Calculated properties

[DFT (r2SCAN)] HfZrSi (Ima2, #46): elastic constant C11 = 270 GPa, elastic constant C12 = 76.8 GPa, elastic constant C13 = 77.0 GPa, elastic constant C22 = 258 GPa, elastic constant C23 = 82.4 GPa, elastic constant C33 = 258 GPa